Simulation summary

At the DFT-PBE level, Al substituting for Si (site 2 of 3) in SnSi2Ge3 [Cm] (1 in 12) shows an a-axis lattice constant of 7.093 angstrom, a length of lattice vector b of 12.34 angstrom, a length of lattice vector c of 7.099 angstrom, an average distance from the impurity site to the 4 nearest atoms of 2.514 angstrom and a ΔV_atom/V_atom of 0.077 %.

At the DFT-r2SCAN level, a (100)-oriented surface of Ru-Ir compound RuIr5 [C2/m] (8.8 Å film) (remark: doubtful: it includes the strain energy of another functional's geometry) shows a specific surface energy of 2.50 J/m^2.

According to DFT-PBE, germanium replacing aluminum (site 2 of 5) in ordered AlP0.8As0.2 [R3m] (6.67% Ge) has an a-axis lattice constant of 3.939 angstrom, a length of lattice vector c of 47.87 angstrom, an average distance from the impurity site to the 4 nearest atoms of 2.445 angstrom and a ΔV_atom/V_atom of 0.319 %.

At the DFT-r2SCAN level, Ca3ZnCu2O6 (calcium zinc copper oxide) [P2/m] shows a density of states N(E) averaged over approximately E_F ± 0.4 eV of 0.143 states/eV per atom.